According to PBEsol, Hf0.5Zr0.5O2 (Pca2₁) doped with Ti at 6.25% of the cation sublattice (clamped to the polar phase's (111) plane at -2% biaxial strain, in its own lowest orientation, one quasi-random Hf15Zr15Ti2O64 cell) (remark: not checked against measurements) has a total energy difference with respect to the Pca2_1 ferroelectric film of -0.4 meV per formula unit.